First-principles data

At the HSE level, interstitial Li in rutile SnO2 [P42/mnm] (remark: a lower state may be missing; this method missed its lab check) shows a highest stable defect charge state of 1 e and a lower limit of the stable charge states of 0.00 e.